PET-OMat-S (machine-learned potential) predicts that In3Al3N4P2 (Cm) has a lowest q = 0 optical phonon frequency ν_opt (minus sign if imaginary) of 47.94 cm⁻¹.
PBEsol predicts that CsPbCl2Br (P4/mmm) (-1% uniaxial strain along [100]) has a lowest q = 0 optical phonon frequency ν_opt (minus sign if imaginary) of -43.07 cm⁻¹.
PET-OMat-S (machine-learned potential) predicts that SiNbTa2O8 (P-4m2) has a lowest q = 0 optical phonon frequency ν_opt (minus sign if imaginary) of -199.3 cm⁻¹.
SevenNet-0 (machine-learned potential) predicts that HfCrW (Imma) has a lowest q = 0 optical phonon frequency ν_opt (minus sign if imaginary) of 64.97 cm⁻¹.
LDA gives Al3SbAs2 (P3m1) a lowest q = 0 optical phonon frequency ν_opt (minus sign if imaginary) of 53.97 cm⁻¹.
SevenNet-0 (machine-learned potential) gives TiNbSi4 (Amm2) a lowest q = 0 optical phonon frequency ν_opt (minus sign if imaginary) of 91.83 cm⁻¹.
PBE gives ordered Sn0.25Si0.75 (R3m) a lowest q = 0 optical phonon frequency ν_opt (minus sign if imaginary) of 76.72 cm⁻¹.
PET-OMat-S (machine-learned potential) predicts that AgIn (P4/mmm) (+1% biaxial strain in the (100) plane, other dimensions held) has a lowest q = 0 optical phonon frequency ν_opt (minus sign if imaginary) of 68.62 cm⁻¹.
PBE predicts that InGa2P3 (P3m1) (-3.6% (11-20) biaxial strain) has a lowest q = 0 optical phonon frequency ν_opt (minus sign if imaginary) of 50.79 cm⁻¹.
PBEsol predicts that ordered Hf0.75Zr0.25O2 (P-42m) has a lowest q = 0 optical phonon frequency ν_opt (minus sign if imaginary) of 83.02 cm⁻¹, a mean high-frequency relative permittivity of 5.251, an orientationally averaged refractive index in the long-wavelength limit of 2.292 and a double refraction (n_e − n_o) of -0.109.
PBEsol gives In2BAlN4 (Pm) a lowest q = 0 optical phonon frequency ν_opt (minus sign if imaginary) of -407.5 cm⁻¹.
PET-MAD-S 1.6 (machine-learned potential) predicts that delta1-MoN (-2% [1-100] uniaxial strain) has a lowest q = 0 optical phonon frequency ν_opt (minus sign if imaginary) of 308.0 cm⁻¹.
SevenNet-l3i5 (machine-learned potential) gives AgCrTe2 (R3m) (+3% (0001) biaxial strain, out-of-plane dimension fixed) a lowest q = 0 optical phonon frequency ν_opt (minus sign if imaginary) of 50.11 cm⁻¹.
GFN1-xTB (tight binding) predicts that B2NP (R3m) (+1.6% (11-20) biaxial strain) has a lowest q = 0 optical phonon frequency ν_opt (minus sign if imaginary) of 284.3 cm⁻¹.
rev-vdW-DF2 gives ordered W0.5Mo0.5Se2 (P-6m2) (-0.8% (0001) biaxial strain) a lowest q = 0 optical phonon frequency ν_opt (minus sign if imaginary) of 24.29 cm⁻¹.
PBE predicts that MgCdS2 (P3m1) has a lowest q = 0 optical phonon frequency ν_opt (minus sign if imaginary) of 64.77 cm⁻¹, a mean high-frequency relative permittivity of 4.896 and an orientationally averaged refractive index in the long-wavelength limit of 2.213.
GFN1-xTB (tight binding) gives Ga3P2As (P3m1) a lowest q = 0 optical phonon frequency ν_opt (minus sign if imaginary) of 53.67 cm⁻¹.
PBE+D3 predicts that LiC (Immm) has a lowest q = 0 optical phonon frequency ν_opt (minus sign if imaginary) of 300.7 cm⁻¹.
PBEsol predicts that AgInTe2 (P-4m2) (at p = 1.5 GPa) has a lowest q = 0 optical phonon frequency ν_opt (minus sign if imaginary) of 12.69 cm⁻¹.
GFN1-xTB (tight binding) predicts that B20 CoSi (P213) ([001]–[110] shear strain: +1.5%) has a lowest q = 0 optical phonon frequency ν_opt (minus sign if imaginary) of 165.3 cm⁻¹.
PBE predicts that an atomically thin sheet of AlN (ε_biax = -0.8% in plane) has a lowest q = 0 optical phonon frequency ν_opt (minus sign if imaginary) of 401.1 cm⁻¹.
vdW-DF-cx gives K2ClBr (R-3m) (+3% uniaxial strain along [11-20]) a lowest q = 0 optical phonon frequency ν_opt (minus sign if imaginary) of 86.00 cm⁻¹.
PBE gives PtPdSi (P-62m) (-1.5% (0001) biaxial strain) a lowest q = 0 optical phonon frequency ν_opt (minus sign if imaginary) of 55.52 cm⁻¹.
PBEsol gives Ti2Si3C5 (R3m) a lowest q = 0 optical phonon frequency ν_opt (minus sign if imaginary) of 66.84 cm⁻¹.
SevenNet-l3i5 (machine-learned potential) gives SiGe3S8 (C2) a lowest q = 0 optical phonon frequency ν_opt (minus sign if imaginary) of 34.93 cm⁻¹.
MACE-MPA-0 (machine-learned potential) gives ZnTa2O6 (P42/mnm) a lowest q = 0 optical phonon frequency ν_opt (minus sign if imaginary) of 41.17 cm⁻¹.
PET-OMat-S (machine-learned potential) gives CoPdSi2 (P21) a lowest q = 0 optical phonon frequency ν_opt (minus sign if imaginary) of 97.08 cm⁻¹.
LDA gives TeSe3 (P4/mmm) (+1.6% [001] uniaxial strain) a lowest q = 0 optical phonon frequency ν_opt (minus sign if imaginary) of 62.20 cm⁻¹.
PET-OMat-S (machine-learned potential) gives ordered Ga0.5Al0.5N (R3m) a lowest q = 0 optical phonon frequency ν_opt (minus sign if imaginary) of 179.1 cm⁻¹.
r2SCAN predicts that Ga2BSbAs2 (P3m1) has a lowest q = 0 optical phonon frequency ν_opt (minus sign if imaginary) of 59.05 cm⁻¹.
PBE predicts that SrMgI4 (R-3m) has a lowest q = 0 optical phonon frequency ν_opt (minus sign if imaginary) of -132.1 cm⁻¹, a mean high-frequency relative permittivity of 4.494, an orientationally averaged refractive index in the long-wavelength limit of 2.120 and a double refraction (n_e − n_o) of -0.090.
r2SCAN gives L10 NiCu (P4/mmm) (+4.5% biaxial strain in the (100) plane) a lowest q = 0 optical phonon frequency ν_opt (minus sign if imaginary) of 165.5 cm⁻¹.